Crystal & Symmetry & Theory & Result \\
\hline
Pa2N3Cl & C2/m & r2SCAN+rVV10 & rms displacement at 298 K (Pa, a) 0.079 Å; rms displacement at 298 K (Pa, b) 0.058 Å; rms displacement at 298 K (Pa, c) 0.061 Å; rms displacement at 298 K (N, a) 0.091 Å; rms displacement at 298 K (N, b) 0.081 Å; rms displacement at 298 K (N, c) 0.077 Å \\
Al5O6(BO3) & Cmc21 & HSE06 & electronic permittivity 2.54; refractive index 1.59; birefringence 0.024; reflectance below the gap 0.052; electronic polarisability 13.3 Å³ per formula unit \\